monoclinic ZrCu (Cm, monoclinic) ((010) biaxial strain, ε = +1.5%) was studied in PET-OMAD-S (machine-learned potential), where its mean atomic volume equals 17.1 Å^3/atom.